* an O vacancy with added NH near the interface of amorphous SiO2 on amorphous InGaZnO4, 5.6 Å into the amorphous SiO2 from interface 1: TASK (remark: one site in one model; one charge is only metastable; the same calculation in HSE06 missed its lab check) E(+2/+1) − E$_V$, with E$_V$ of amorphous InGaZnO$_4$ -0.37 eV
* O vacancy with added N near the amorphous Al$_2$O$_3$/amorphous InGaZnO$_4$ interface, 2.0 Å into the amorphous Al2O3 from interface 1: HISS (remark: one site in one model; a metastable level in HSE06; the glass itself may hold the carrier; includes a wider rearrangement of the stack; the same calculation in HSE06 missed its lab check) E(+2/+1) − E$_V$, with E$_V$ of amorphous InGaZnO$_4$ 2.70 eV